First-principles data

formula & space group & theory & result \\
\hline
Mg1 S1 Sc2 & No. 166 & r2SCAN & 3d orbital population per Sc atom (occupied states) 2.1; DOS-weighted average of E − E$_{F}$ over occupied Sc 3d states -1.94 eV; 3p orbital population per S atom (occupied states) 4.7; DOS-weighted average of E − E$_{F}$ over occupied S 3p states -5.45 eV \\
K3 Pu3 Sb1 Se8 & No. 166 & r2SCAN+rVV10 & 3p orbital population per K atom (occupied states) 6.0; DOS-weighted average of E − E$_{F}$ over occupied K 3p states -14.03 eV; 6d orbital population per Pu atom (occupied states) 2.1; 5f orbital population per Pu atom (occupied states) 5.2; DOS-weighted average of E − E$_{F}$ over occupied Pu 5f states -1.25 eV; 5s orbital population per Sb atom (occupied states) 1.9 \\
Br2 Co1 F2 Rb2 & No. 12 & r2SCAN+U+rVV10 & 4p orbital population per Rb atom (occupied states) 6.0; occupied Rb 4p band center relative to the valence band maximum -8.89 eV; 3d orbital population per Co atom (occupied states) 7.2; occupied Co 3d band center relative to the valence band maximum -2.61 eV; 4p orbital population per Br atom (occupied states) 5.7; occupied Br 4p band center relative to the valence band maximum -1.37 eV \\
Mn1 Sb1 Se5 Sr2 & No. 36 & r2SCAN+rVV10 & 3d orbital population per Mn atom (occupied states) 5.3; DOS-weighted average of E − E$_{F}$ over occupied Mn 3d states -2.94 eV; 5s orbital population per Sb atom (occupied states) 1.9; DOS-weighted average of E − E$_{F}$ over occupied Sb 5s states -8.35 eV; 5p orbital population per Sb atom (occupied states) 2.4; 4p orbital population per Se atom (occupied states) 4.9 \\
V7Ge & I4/mmm & r2SCAN & 3d orbital population per V atom (occupied states) 4.0; DOS-weighted average of E − E$_{F}$ over occupied V 3d states -1.48 eV; 4s orbital population per Ge atom (occupied states) 1.4; DOS-weighted average of E − E$_{F}$ over occupied Ge 4s states -9.58 eV; 4p orbital population per Ge atom (occupied states) 3.3; DOS-weighted average of E − E$_{F}$ over occupied Ge 4p states -3.66 eV \\
Se3 Sr4 Te1 & No. 13 & r2SCAN+rVV10 & 5s orbital population per Te atom (occupied states) 1.8; occupied Te 5s band center relative to the valence band maximum -9.52 eV; 5p orbital population per Te atom (occupied states) 5.5; occupied Te 5p band center relative to the valence band maximum -1.06 eV; 4p orbital population per Se atom (occupied states) 5.5; occupied Se 4p band center relative to the valence band maximum -1.42 eV \\
C1 Cl6 Y4 & No. 55 & r2SCAN+rVV10 & 4d orbital population per Y atom (occupied states) 1.7; DOS-weighted average of E − E$_{F}$ over occupied Y 4d states -3.75 eV; 2p orbital population per C atom (occupied states) 3.4; DOS-weighted average of E − E$_{F}$ over occupied C 2p states -2.61 eV; 3p orbital population per Cl atom (occupied states) 5.4; DOS-weighted average of E − E$_{F}$ over occupied Cl 3p states -5.88 eV \\
CaYRh6B4 & Pmmm & r2SCAN & 4d orbital population per Y atom (occupied states) 2.0; DOS-weighted average of E − E$_{F}$ over occupied Y 4d states -2.88 eV; 4d orbital population per Rh atom (occupied states) 8.2; DOS-weighted average of E − E$_{F}$ over occupied Rh 4d states -3.50 eV; 2p orbital population per B atom (occupied states) 2.4; DOS-weighted average of E − E$_{F}$ over occupied B 2p states -4.63 eV \\
La5 P4 Te1 & No. 71 & r2SCAN+rVV10 & 5d orbital population per La atom (occupied states) 2.0; 4f orbital population per La atom (occupied states) 0.2; DOS-weighted average of E − E$_{F}$ over occupied La 4f states -2.07 eV; 3p orbital population per P atom (occupied states) 3.9; DOS-weighted average of E − E$_{F}$ over occupied P 3p states -2.26 eV; 5s orbital population per Te atom (occupied states) 1.5 \\
Ni1 O6 Sr2 Ti1 & No. 225 & r2SCAN+U & 3d orbital population per Ni atom (occupied states) 7.9; occupied Ni 3d band center relative to the valence band maximum -4.42 eV; 3d orbital population per Ti atom (occupied states) 2.0; occupied Ti 3d band center relative to the valence band maximum -3.47 eV; 2p orbital population per O atom (occupied states) 5.0; occupied O 2p band center relative to the valence band maximum -2.41 eV \\
C16H30Al2N2O2 & P-1 & r2SCAN+rVV10 & 2p orbital population per N atom (occupied states) 3.7; occupied N 2p band center relative to the valence band maximum -4.71 eV; 1s orbital population per H atom (occupied states) 0.7; occupied H 1s band center relative to the valence band maximum -5.64 eV; 3p orbital population per Al atom (occupied states) 1.1; occupied Al 3p band center relative to the valence band maximum -4.35 eV \\
LiRaLaTeO6 & F-43m & r2SCAN & 5p orbital population per Te atom (occupied states) 1.2; occupied Te 5p band center relative to the valence band maximum -4.75 eV; 2p orbital population per O atom (occupied states) 5.1; occupied O 2p band center relative to the valence band maximum -1.81 eV \\
SrCd3Cl8 & R-3m & r2SCAN+rVV10 & 4d orbital population per Cd atom (occupied states) 10; occupied Cd 4d band center relative to the valence band maximum -6.41 eV; 3p orbital population per Cl atom (occupied states) 5.7; occupied Cl 3p band center relative to the valence band maximum -1.30 eV \\
Cr4 Ir5 V1 & No. 123 & r2SCAN & 3d orbital population per V atom (occupied states) 3.9; DOS-weighted average of E − E$_{F}$ over occupied V 3d states -2.17 eV; 3d orbital population per Cr atom (occupied states) 5.0; DOS-weighted average of E − E$_{F}$ over occupied Cr 3d states -2.02 eV; 5d orbital population per Ir atom (occupied states) 7.9; DOS-weighted average of E − E$_{F}$ over occupied Ir 5d states -3.28 eV \\
Br8 K3 Rb1 Tl4 & No. 166 & r2SCAN+rVV10 & 6p orbital population per Tl atom (occupied states) 0.8; 4p orbital population per Br atom (occupied states) 5.6; occupied Br 4p band center relative to the valence band maximum -1.40 eV \\
Rb3Ce3PuS8 & R-3m & r2SCAN+rVV10 & 5f orbital population per Pu atom (occupied states) 5.2; DOS-weighted average of E − E$_{F}$ over occupied Pu 5f states -0.98 eV; 3p orbital population per S atom (occupied states) 4.7; DOS-weighted average of E − E$_{F}$ over occupied S 3p states -2.60 eV \\